DFT results

a single Ru adatom on two layers of pseudomorphic Ru on Cu(111) was studied in RPBE (remark: the same calculation in r2SCAN+rVV10 missed its lab check on metal adatoms; the adatom is partly embedded, or the surface buckles under it; probably depends on the cell's size; functionals disagree on its spin; the added element's arrangement is assumed), where its adatom adsorption energy, E_ads = E(slab+atom) − E(slab) − E(atom) equals -5.046 eV.

a single adatom of Mo on W(110) with one quarter of its top-layer sites taken by Ge was studied in RPBE (remark: the same calculation in r2SCAN+rVV10 missed its lab check on metal adatoms; the adatom is metastable, as it's lower once it enters or rearranges the surface; the added element's arrangement is assumed), where its adatom adsorption energy, E_ads = E(slab+atom) − E(slab) − E(atom) equals -4.222 eV.

a single Au adatom on a 1-ML pseudomorphic Au film on Ru(0001) was studied in RPBE (remark: the same calculation in r2SCAN+rVV10 missed its lab check on metal adatoms; the added element's arrangement is assumed), where its adatom adsorption energy, E_ads = E(slab+atom) − E(slab) − E(atom) equals -1.754 eV.

a single tungsten adatom on the (110) surface of molybdenum whose outermost layer is 25 at.% tungsten was studied in PBEsol (remark: the same calculation in r2SCAN+rVV10 missed its lab check on metal adatoms; the added element's arrangement is assumed), where its adatom adsorption energy, E_ads = E(slab+atom) − E(slab) − E(atom) equals -7.378 eV.

a single adatom of Ru on Ta(110) with one quarter of its top-layer sites taken by In was studied in RPBE (remark: the same calculation in r2SCAN+rVV10 missed its lab check on metal adatoms; the added element's arrangement is assumed), where its adatom adsorption energy, E_ads = E(slab+atom) − E(slab) − E(atom) equals -5.980 eV.